| Crystal | System | Functional | Remark | Result |
|---|---|---|---|---|
| Ru at the coincidence interface between Cu(111) and bilayer graphene | interfacial area of 0.66 nm² per solute, 12:13 surface-cell matching, rotated 16.1°, strains of -1.5% and -1.5% applied to the graphene | r2SCAN+rVV10 | not checked against measurements; an idealized interface, with no sites tried inside the graphene | free-surface segregation energy of a substitutional solute in copper, segregated to the Cu fracture surface (negative if bound) 0.17 eV |
| dissociation of SiHOC(CH3)(CHC(CH3)(O))* into acac* and SiH* on Si-terminated IrSi(011) (b < a < c setting) | acac: acetylacetonate | harmonic transition-state theory on optB88-vdW//rev-vdW-DF2 | the same calculation in rev-vdW-DF2 missed its lab check on barriers; a much lower path may exist | log10 of the forward rate coefficient in s⁻¹ at 200 °C 1.3; log10 of the forward rate coefficient in s⁻¹ at 300 °C 3.6; log10 of the forward rate coefficient in s⁻¹ at 400 °C 5.3; log10 of the reverse reaction rate per site in s⁻¹ at unit coverages and 300 °C 12.1 |
| reactant complex of the gas-phase reaction Al(CH3CH(CH3)O)(CH3)2 + Si(OH)(OSiH3)3 → Al(OSi(OSiH3)3)(CH3CH(CH3)O)(CH3) + CH4 | singlet; second reactant: a molecular model of a lone silanol; surface modeled: silica | ωB97X-D3(BJ) | - | H-C bond distance (bond that forms during the reaction) 3.30 Å; Mayer bond order of the new H–C bond made by the reaction 0.00 |
| vapor-phase conversion of MoOCl4 and SiH2Cl2 into MoH(O)Cl3 and SiHCl3 by exchange of ligands | - | PW6B95-D3(BJ)//ωB97X-D3(BJ) | not checked against measurements | enthalpy change of the reaction at 298 K -38.1 kJ mol⁻¹ |